GGA-PBEsol run on rhombohedral V2O3 (space group R-3) (remark: doubtful: the cells may be in different spin or electronic states, so their differences needn't come from the stated change) finished: electronic density of states near the Fermi level (within about 0.4 eV) = 0.686 states/eV per atom, spin polarization near E_F = 19.29 %